Task: estimate the DFT-PBEsol result for cadmium grain boundary diffusion in fcc copper at the Σ9 (221)[1-10] symmetric tilt GB (remark: the same calculation in r2SCAN missed its lab check).
Answer: E(substitutional Cd) − E(most stable Cd state there) 0.05 eV, energy of the Cd–vacancy complex on Cu sites above the most stable Cd configuration there 0.00 eV and energy of the Cd interstitial/interstitialcy relative to the lowest-energy Cd configuration there 0.90 eV